DFT results

tetragonal IrLaSi$_3$ (space group I4mm), biaxially strained by -3% in the (001) plane, cell otherwise fixed by r2SCAN+SOC => mean density of states in a window of roughly ±0.2 eV centred on E$_F$ 0.274 states/eV per atom, energy relative to the unstrained structure 32.23 meV per atom, average in-plane stress (tensile positive) -10.14 GPa
B2 NiAl by r2SCAN meta-GGA => mean density of states in a window of roughly ±0.2 eV centred on E$_F$ 0.404 states/eV per atom, ⟨v$_F$⟩ 7.499 10⁵ m/s
hexagonal SnGe (space group P6$_3$/mmc) by DFT-LDA => mean density of states in a window of roughly ±0.2 eV centred on E$_F$ 0.509 states/eV per atom, ⟨v$_F$⟩ 9.962 10⁵ m/s, energy relative to the P2/c phase 54.51 meV per atom
hexagonal PVC$_2$ (space group P6$_3$mc) by PBE+D3(BJ) => mean density of states in a window of roughly ±0.2 eV centred on E$_F$ 0.650 states/eV per atom